{"compound": "amorphous SiO2 surface with an OH density of 4.1 nm⁻²", "system": "reaction O-H* + MoOCl4 → O-MoOCl3* + HCl at a full inhibitor layer of butylphosphonic acid (bound by BuPO3H2 + OH* → PC4H10O3* + H2O; 3.4 per nm²), cell footprint 1.45 nm², gas pressure set to 10 Pa", "method": "transition-state theory on rev-vdW-DF2//r2SCAN+rVV10", "remark": "not checked against measurements; from a constrained structure, not a true saddle; one patch of a glass that a learned potential made; the slab has a lower form; the true top may be higher; with estimated vibrations", "log10 k_fwd (k_fwd in s⁻¹, adsorbed reactant) at 400 °C": -9.3}
{"compound": "clean Ru(0001)", "system": "reaction [C5H6O2]H* + HfCpCl3 → [C5H6O2]Hf(C5H5)Cl2* + HCl (HfCpCl3 = trichloro(cyclopentadienyl)hafnium) at a full inhibitor layer of acetylacetone (enol) (bound by Hacac → C5H7O2* + ½ H2; 2.5 per nm²), cell footprint 1.57 nm², gas pressure set to 10 Pa", "method": "transition-state theory on optB88-vdW//r2SCAN+rVV10", "remark": "not checked against measurements; from a constrained structure, not a true saddle; the products lie above the transition state; with estimated vibrations", "log10 k_fwd (k_fwd in s⁻¹, adsorbed reactant) at 250 °C": 6.7}
{"compound": "amorphous Al2O3 with 7.2 OH per nm²", "system": "reaction Hthd → thd* + H* (by O-H scission; Hthd = 2,2,6,6-tetramethyl-3,5-heptanedione (enol)), 2.22 nm² cell, gas at 10 Pa", "method": "transition-state theory on HSE06-D3(BJ)//r2SCAN+rVV10", "remark": "r2SCAN+rVV10 missed its lab check on sticking probabilities; one patch of a glass that a learned potential made; the slab has a lower form; with estimated vibrations", "log10 k_fwd (k_fwd in s⁻¹, adsorbed reactant) at 250 °C": 4.6}
{"compound": "amorphous HfO2 with 6.7 OH per nm²", "system": "reaction C3H7Cl2Si* + H2O → C3H8Cl2OSi + H* at a full inhibitor layer of trichloro(propyl)silane (bound by Si(nPr)Cl3 + H* → SiC3H7Cl2* + HCl; 2.5 per nm²), 1.19 nm² cell, gas at 10 Pa", "method": "transition-state theory on rev-vdW-DF2//r2SCAN+rVV10", "remark": "r2SCAN+rVV10 missed its lab check on layers' densities and losses; a higher saddle may lie on the way; a lower path may exist; one patch of a glass that a learned potential made; other bonds change too; with estimated vibrations", "log10 k_fwd (k_fwd in s⁻¹, adsorbed reactant) at 250 °C": -2.2}
{"compound": "amorphous Si3N4 with 4.3 NH2 and 4.3 NH per nm²", "system": "reaction [C7H5O2]* + MoO2Cl2 → Cl* + [C7H5O2]MoO2Cl at a full inhibitor layer of benzoic acid (bound by PhCOOH + NH2* → C7H5O2* + NH3; 4.3 per nm²), 1.16 nm² cell, gas at 10 Pa", "method": "transition-state theory on optB88-vdW//r2SCAN+rVV10", "remark": "not checked against measurements; a higher saddle may lie on the way; its edge-sharing tetrahedra may be unusually reactive; one patch of a glass that a learned potential made; the slab has a lower form; with estimated vibrations", "log10 k_fwd (k_fwd in s⁻¹, adsorbed reactant) at 400 °C": -8.3}
{"compound": "clean Pt(111)", "system": "reaction MoCl5 → MoCl5* (between the inhibitors) at a full inhibitor layer of trimethoxy(propyl)silane (bound by Si(nPr)(OMe)3 → SiC6H15O3* + ½ H2; 1.8 per nm²), cell footprint 1.67 nm², gas pressure set to 10 Pa", "method": "transition-state theory on rev-vdW-DF2//r2SCAN+rVV10", "remark": "not checked against measurements; from a constrained structure, not a true saddle; the adsorbed precursor is ionized, so this holds only at about one per cell; the inhibitors move aside, over an unknown barrier; the top may be a constrained point on the way into the layer; with estimated vibrations", "log10 k_fwd (k_fwd in s⁻¹, adsorbed reactant) at 400 °C": 8.8}
{"compound": "native oxide of molybdenum, modeled as amorphous MoO3 with 4.1 OH per nm²", "system": "reaction O-[C3H9Si]* + HfCl4 → O-HfCl3* + [C3H9Si]Cl at a full inhibitor layer of (dimethylamino)trimethylsilane (bound by SiMe3(NMe2) + H* → SiC3H9* + C2H7N; 2.7 per nm²), cell footprint 1.46 nm², gas pressure set to 10 Pa", "method": "transition-state theory on rev-vdW-DF2//r2SCAN+rVV10", "remark": "not checked against measurements; an unconfirmed saddle; one patch of a glass that a learned potential made; with estimated vibrations", "log10 k_fwd (k_fwd in s⁻¹, adsorbed reactant) at 250 °C": -1.3}
{"compound": "clean Cu(111)", "system": "reaction [C5H4N]* + HfCl4 → Cl* + [C5H4N]HfCl3* at a full inhibitor layer of pyridine (bound by pyridine → C5H4N* + ½ H2; 4.7 per nm²), less one molecule per cell,, cell footprint 1.48 nm², gas pressure set to 10 Pa", "method": "transition-state theory on optB88-vdW//r2SCAN+rVV10", "remark": "not checked against measurements; from a constrained structure, not a true saddle; with estimated vibrations", "log10 k_fwd (k_fwd in s⁻¹, adsorbed reactant) at 250 °C": -1.9}
{"compound": "clean Mo(110)", "system": "reaction Mo(NtBu)2(NMe2)2 → Mo(NtBu)(NMe2)2* + NtBu* (Mo(NtBu)2(NMe2)2 = bis(tert-butylimido)bis(dimethylamido)molybdenum) at a full inhibitor layer of ethanol (bound by EtOH → C2H5O* + ½ H2; 5.9 per nm²), less one molecule per cell,, cell footprint 1.54 nm², gas pressure set to 10 Pa", "method": "transition-state theory on optB88-vdW//r2SCAN+rVV10", "remark": "not checked against measurements; a higher saddle may lie on the way; a lower path may exist; from a constrained structure, not a true saddle; the reference layer relaxed to a lower form; with estimated vibrations", "log10 k_fwd (k_fwd in s⁻¹, adsorbed reactant) at 250 °C": -28.7}
{"compound": "clean TiN(100) surface", "system": "reaction Mo(PhEt)2 → Mo(PhEt)* + PhEt* (Mo(PhEt)2 = bis(ethylbenzene)molybdenum) at a full inhibitor layer of trimethoxy(propyl)silane (bound by Si(nPr)(OMe)3 → SiC5H13O2* + CH3O*; 1.7 per nm²), cell footprint 1.78 nm², gas pressure set to 10 Pa", "method": "transition-state theory on rev-vdW-DF2//r2SCAN+rVV10", "remark": "not checked against measurements; from a constrained structure, not a true saddle; with estimated vibrations", "log10 k_fwd (k_fwd in s⁻¹, adsorbed reactant) at 250 °C": -32.6}
{"compound": "Si(100)-(2×1):H with one H per dimer atom", "system": "reaction MoO2Br2 → MoO2Br* + Br* (opening one of the surface's Si-Si bonds), cell footprint 1.18 nm², gas pressure set to 10 Pa", "method": "transition-state theory on rev-vdW-DF2//r2SCAN+rVV10", "remark": "this method missed its lab check on sticking probabilities; a lower path may exist; with estimated vibrations", "log10 k_fwd (k_fwd in s⁻¹, adsorbed reactant) at 250 °C": -4.2}
{"compound": "clean W(110)", "system": "reaction [C5H4N]* + Hf(OtBu)4 → OtBu* + [C5H4N]Hf(OtBu)3* (Hf(OtBu)4 = tetrakis(tert-butoxo)hafnium) at a full inhibitor layer of pyridine (bound by pyridine → C5H4N* + ½ H2; 4.7 per nm²), cell footprint 1.48 nm², gas pressure set to 10 Pa", "method": "transition-state theory on optB88-vdW//r2SCAN+rVV10", "remark": "not checked against measurements; from a constrained structure, not a true saddle; with estimated vibrations", "log10 k_fwd (k_fwd in s⁻¹, adsorbed reactant) at 250 °C": -69.7}
{"compound": "hydroxylated monoclinic ZrO2(-111), with 4.5 bridging OH per nm²", "system": "reaction [C5H13O2Si]* + HfCl4 → Cl* + [C5H13O2Si]HfCl3* at a full inhibitor layer of trimethoxy(propyl)silane (bound by Si(nPr)(OMe)3 + H* → SiC5H13O2* + CH4O; 2.3 per nm²), less one molecule per cell,, 1.33 nm² cell, gas at 10 Pa", "method": "transition-state theory on optB88-vdW//r2SCAN+rVV10", "remark": "not checked against measurements; with estimated vibrations", "log10 k_fwd (k_fwd in s⁻¹, adsorbed reactant) at 250 °C": -18.1}
{"compound": "amorphous Si2N2O with 1.7 NH2, 3.4 OH and 3.4 NH per nm²", "system": "reaction O-H* + PCl3 → O-PCl2* + HCl, 1.18 nm² cell, gas at 10 Pa", "method": "transition-state theory on ωB97M-V//r2SCAN+rVV10", "remark": "r2SCAN+rVV10 missed its lab check on sticking probabilities; its edge-sharing tetrahedra may be unusually reactive; one patch of a glass that a learned potential made; the slab has a lower form; with estimated vibrations", "log10 k_fwd (k_fwd in s⁻¹, adsorbed reactant) at 250 °C": -0.5}
{"compound": "AlN(0001) with every outermost Al atom capped, 75% by NH2 and 25% by NH3", "system": "reaction N-H* + Ru(chd)(CO)3 → N-Ru(CO)3(chd·H)* (with further changes of bonds; Ru(chd)(CO)3 = tricarbonyl(1,3-cyclohexadiene)ruthenium), cell footprint 1.00 nm², gas pressure set to 10 Pa", "method": "transition-state theory on rev-vdW-DF2//r2SCAN+rVV10", "remark": "this method missed its lab check on sticking probabilities; the polar slab has an unscreened field; with estimated vibrations", "log10 k_fwd (k_fwd in s⁻¹, adsorbed reactant) at 250 °C": -10.9}
{"compound": "amorphous RuO2 film on Ru(0001) bearing 3.8 OH/nm² (model of the native oxide on Ru)", "system": "reaction Ru(tmm)(CO)3 → C7H5O3Ru* + H* (by C-H scission; Ru(tmm)(CO)3 = tricarbonyl(trimethylenemethane)ruthenium), cell footprint 1.57 nm², gas pressure set to 10 Pa", "method": "transition-state theory on optB88-vdW//r2SCAN+rVV10", "remark": "r2SCAN+rVV10 missed its lab check on sticking probabilities; includes a change of the surface's moments; its electronic state is in doubt; one patch of a glass that a learned potential made; the adsorbed molecule has a nearly broken bond; with estimated vibrations", "log10 k_fwd (k_fwd in s⁻¹, adsorbed reactant) at 250 °C": 3.3}
{"compound": "amorphous TiO2 surface with an OH density of 4.1 nm⁻²", "system": "reaction BuSH → SBu* + H* (by S-H scission; BuSH = butanethiol), cell footprint 1.46 nm², gas pressure set to 10 Pa", "method": "transition-state theory on optB88-vdW//r2SCAN+rVV10", "remark": "r2SCAN+rVV10 missed its lab check on sticking probabilities; one patch of a glass that a learned potential made; with estimated vibrations", "log10 k_fwd (k_fwd in s⁻¹, adsorbed reactant) at 250 °C": 8.2}